Simulation summary

Within B3LYP-D4/C-PCM, the aqueous Al–Sb cleavage intermediate of AlCl₂(H₂O)-SbH₂ (cluster model for AlSb) with OH⁻ as the attacking species (3 further explicit waters, etchant at 1 mol/L, hydrolysis; at this point: with the bond broken and no new group other than water on the metal) is found to have an Al(central)–Sb(leaving) bond length of 4.621 Å.